| compound | theory | shortest interfacial C–Rh bond, adsorbate C to surface Rh [Å] | maximum C-C bond length within the adsorbate [Å] |
|---|---|---|---|
| cyclo-C(CH2)CHCHCHCH_ads at the Rh(211) surface | rev-vdW-DF2 | 2.10 | 1.48 |